DFT results

Crystal  Space group  Method  Compression modulus [GPa]
Zr3InN4  Pm-3m  PET-OMAD-S (machine-learned potential)  220
TiW3Al2C2  P3m1  DFT (r2SCAN)  205